Calculations on an O atom (bonded to 1 In, 1 Ga and 1 Zn; 2.93 Å from the defect) at an O vacancy holding two H (charge +2; as one H on metal and a hydroxyl; the missing O was bonded to 1 In, 1 Ga and 1 Zn; nearest metals Ga at 1.6 Å, Zn at 2.0 Å, Zn at 3.0 Å, In at 3.0 Å and In at 3.6 Å) in low-density amorphous InGaZnO4 (5.24 g/cm³) with LAK on r2SCAN geometries (remark: such values missed their lab check; a learned potential made the glass) yield a quadrupole coupling C_Q of ¹⁷O of 4.86 MHz.